Calculated properties

Within ωB97X-D3(BJ), the gas-phase reaction between AlF3 and GeH2 yielding the insertion product Al(GeH2F)F2 (remark: a species has a lower isomer) is found to have a Hirshfeld charge on Al in the product of 0.65 e and a Hirshfeld charge on Ge in the product of 0.29 e.